- TiN(100) (clean surface), H2 adsorbed on a full inhibitor layer of trichloro(propyl)silane (bound by Si(nPr)Cl3 → SiC3H7Cl2* + Cl*; 1.7 per nm²), 1.78 nm² cell: RPBE//r2SCAN+rVV10 (remark: r2SCAN+rVV10 missed its lab check on layers' densities and losses) molecular adsorption energy (negative if bound) 0.03 eV
- hydroxylated (-111) surface of monoclinic HfO2 with terminal and bridging OH coverages of 2.3 and 2.3 nm⁻², respectively, MoCl5 adsorbed, 1.31 nm² cell: optB88-vdW//r2SCAN+rVV10 (remark: not checked against measurements; includes a rearrangement of the surface) molecular adsorption energy (negative if bound) -3.01 eV
- Ru(0001) surface with a full monolayer of hydrogen adsorbed at fcc sites, methoxo(methyl)bis(methylcyclopentadienyl)hafnium adsorbed, 1.01 nm² cell: rev-vdW-DF2//r2SCAN+rVV10 (remark: not checked against measurements; crowded by its periodic images) molecular adsorption energy (negative if bound) -0.75 eV
- pristine Rh(111), bis(ethylcyclopentadienyl)ruthenium adsorbed on a full inhibitor layer of butanethiol (bound by BuSH → C4H9S* + ½ H2; 7.0 per nm²), less one molecule per cell,, 0.99 nm² cell: rev-vdW-DF2//r2SCAN+rVV10 (remark: not checked against measurements; its electronic state is in doubt; r2SCAN+rVV10's magnetism here may be an artefact; the reference layer relaxed to a lower form) molecular adsorption energy (negative if bound) -0.63 eV
- pristine Pt(111), HfCl4 adsorbed on a full inhibitor layer of pyridine (bound by pyridine → C5H4N* + ½ H2; 4.2 per nm²), less one molecule per cell,, 1.67 nm² cell: rev-vdW-DF2//r2SCAN+rVV10 (remark: not checked against measurements; it binds more strongly between the inhibitors) molecular adsorption energy (negative if bound) -0.69 eV
- pristine Cu(111), TiBr4 adsorbed on a full inhibitor layer of aniline (bound by aniline → C6H6N* + ½ H2; 5.4 per nm²), 1.48 nm² cell: optB88-vdW//r2SCAN+rVV10 (remark: not checked against measurements) molecular adsorption energy (negative if bound) -0.55 eV
- amorphous Si3N4 with 4.3 NH2 and 4.3 NH per nm², tricarbonyl(trimethylenemethane)ruthenium adsorbed on a full inhibitor layer of phenol (bound by phenol → C6H5O* + H*; 1.7 per nm²), less one molecule per cell,, 1.16 nm² cell: rev-vdW-DF2//r2SCAN+rVV10 (remark: not checked against measurements; one patch of a glass that a learned potential made; the slab has a lower form) molecular adsorption energy (negative if bound) -0.65 eV
- bare W(110), MoCl5 adsorbed on a full inhibitor layer of 1-octanethiol (bound by OctSH → C8H17S* + ½ H2; 6.1 per nm²), 1.48 nm² cell: r2SCAN+rVV10 (remark: not checked against measurements; the adsorbed precursor is ionized, so this holds only at about one per cell) molecular adsorption energy (negative if bound) -0.92 eV